## oxygen vacancy in amorphous In–Sn–Zn–O (In:Sn:Zn = 1:1:1), averaged over sites
HSE06 results
remark: a learned potential made the glass; not checked against measurements
minimum one-hop energy barrier for vacancy migration, charge +2: 0.60 eV

## an O vacancy in amorphous In-Sb oxide (In:Sb = 5:1), mean over sites
HSE06 (relaxed in HSE06) results
remark: a learned potential made the glass; not checked against measurements
minimum one-hop energy barrier for vacancy migration, charge +2: 0.54 eV

## O_i in a-InGaZnO4, averaged over sites
DD-PBE0 results
remark: a learned potential made the glass; not checked against measurements; it may sooner change its charge at some sites; a lower hop is often missed
lowest single-hop barrier (charge -2, the spare oxide ion moves on): 0.96 eV

## Cl on O's site in amorphous In-Ga-Zn oxide (In:Ga:Zn = 2:1:2), mean over sites
HSE06 results
remark: a learned potential made the glass; not checked against measurements; a lower hop is often missed; one hop doesn't show how mobile it is; the sites that gave a value needn't be typical
minimum single-hop activation energy for Cl migration, q = +1: 1.36 eV

## an interstitial N2 molecule in amorphous In-Zn oxide (In:Zn = 1:3), mean over sites beside voids
HISS results
remark: a learned potential made the glass; not checked against measurements; a lower hop is often missed; one hop doesn't show how mobile it is; the sites that gave a value needn't be typical
minimum Ea for one intersite jump of N2 (q = 0): 1.55 eV

## O2 as a molecular interstitial in an amorphous oxide with cation composition In:Ga = 1:1, averaged over sites lining the voids
HSE06 results
remark: a learned potential made the glass; not checked against measurements; only 4 of 8 sites gave a value; it may sooner change its charge at most sites; a lower hop is often missed; one hop doesn't show how mobile it is; the sites that gave a value needn't be typical
minimum Ea for one intersite jump of O2 (q = 0): 2.60 eV

## N2 as a molecular interstitial in an amorphous oxide with cation composition In:Ga = 1:2, averaged over sites lining the voids
HISS results
remark: a learned potential made the glass; not checked against measurements; a lower hop is often missed; one hop doesn't show how mobile it is
minimum Ea for one intersite jump of N2 (q = 0): 1.81 eV

## V_O+H complex in a-InSiO with In:Si = 14:1, averaged over 5 sites, each with 4 In neighbours
HSE06 results
remark: a learned potential made the glass; not checked against measurements; in r2SCAN it would probably ionise first at some sites
lowest single-hop barrier from metal-bound H to hydroxyl, charge state +1: 1.01 eV
minimum one-step diffusion barrier for H hopping between metal neighbors in the +1 charge state: 1.46 eV

## F dopant at the O site of amorphous Ga-Zn-O with cation ratio Ga:Zn = 5:1, averaged over sites
HSE06 (relaxed in HSE06) results
remark: a learned potential made the glass; not checked against measurements; a lower hop is often missed; one hop doesn't show how mobile it is
minimum single-hop activation energy for F migration, q = +1: 1.29 eV

## interstitial N2 in amorphous InGaZnO_x (In:Ga:Zn = 3:2:1), averaged over sites lining the voids
DD-PBE0 results
remark: a learned potential made the glass; not checked against measurements; a lower hop is often missed; one hop doesn't show how mobile it is
minimum Ea for one intersite jump of N2 (q = 0): 1.59 eV

## interstitial N2 in amorphous InGaZnO_x (In:Ga:Zn = 1:4:1), averaged over sites lining the voids
r²SCAN results
remark: a learned potential made the glass; not checked against measurements; a lower hop is often missed; one hop doesn't show how mobile it is; the sites that gave a value needn't be typical
minimum Ea for one intersite jump of N2 (q = 0): 1.89 eV

## O_i in a-In2O3, averaged over sites
HSE06 (relaxed in HSE06) results
remark: a learned potential made the glass; not checked against measurements; it may sooner change its charge at most sites; a lower hop is often missed
lowest single-hop barrier (charge 0, the O-O bond passes to another pair of O): 1.36 eV

## O_i in a-Ga2O3, averaged over sites
DD-PBE0 results
remark: a learned potential made the glass; not checked against measurements; a lower hop is often missed
lowest single-hop barrier (charge -2, the spare oxide ion moves on): 1.02 eV

## H at an interstitial site in amorphous In-Ti oxide (In:Ti = 5:1 at. ratio), averaged over sites
DD-PBE0 results
remark: a learned potential made the glass; not checked against measurements; only 6 of 18 sites gave a value
lowest single-hop barrier from metal-bound H to hydroxyl, charge state -1: 0.98 eV

## H at an interstitial site in amorphous In-Zn oxide (In:Zn = 1:1 at. ratio), average of 7 sites, each surrounded by 1 In + 1 Zn
HSE06 results
remark: a learned potential made the glass; not checked against measurements; in r2SCAN it would probably ionise first at some sites; a larger cell would probably lower r2SCAN's barrier at some sites
minimum one-step diffusion barrier for H hopping between metal neighbors in the -1 charge state: 1.03 eV

## interstitial H in amorphous Al-Sn-Zn oxide (Al:Sn:Zn = 1:2:4), mean over sites
HISS results
remark: a learned potential made the glass; not checked against measurements; a larger cell would probably lower r2SCAN's barrier at some sites
lowest single-hop barrier from metal-bound H to hydroxyl, charge state -1: 1.13 eV